When the gas-phase dissociation W(tBu)F5⁻ → WF5 + tBu⁻ is calculated with ωB97M-V//ωB97X-D3(BJ) (remark: not checked against measurements), the 0 K dissociation energy is 4.70 eV.
When the gas-phase dissociation BCl2(OiPr)⁺ → BCl2 + OiPr⁺ (rearranged) is calculated with ωB97M-V//ωB97X-D3(BJ) (remark: not checked against measurements), the 0 K dissociation energy is 1.15 eV.
We ran ωB97M-V//ωB97X-D3(BJ) on the gas-phase reaction Rh(OAc)2⁻ → Rh(OAc) + OAc⁻ (remark: not checked against measurements) and found that its 0 K dissociation energy is 2.51 eV.
We ran ωB97M-V//ωB97X-D3(BJ) on the breakup of free Ni(CO)2(OH2)⁻ (a cluster of weakly interacting fragments) into the Ni(CO)2⁻ anion and neutral H2O (remark: not checked against measurements; the double hybrid and the other functionals disagree) and found that its 0 K dissociation energy is 0.42 eV.
We ran ωB97M-V//ωB97X-D3(BJ) on the gas-phase dissociation Ti(NEt2)⁺ (rearranged) → Ti + NEt2⁺ (rearranged) (remark: not checked against measurements; a ground state's spin is unsure) and found that its 0 K dissociation energy is 2.29 eV.
When the gas-phase dissociation BCl(NH2)2⁺ → BCl(NH2) + NH2⁺ is calculated with ωB97M-V//ωB97X-D3(BJ) (remark: not checked against measurements), the 0 K dissociation energy is 7.07 eV.
We ran ωB97M-V//ωB97X-D3(BJ) on the gas-phase dissociation TaF5(AsH3)⁺ (in loosely held pieces) → TaF5⁺ + AsH3 (remark: not checked against measurements) and found that its 0 K dissociation energy is 4.16 eV.
When gas-phase fragmentation of the SiH2FBr⁻ anion to SiHFBr⁻ and atomic hydrogen is calculated with ωB97M-V//ωB97X-D3(BJ) (remark: not checked against measurements), the 0 K dissociation energy is 1.72 eV.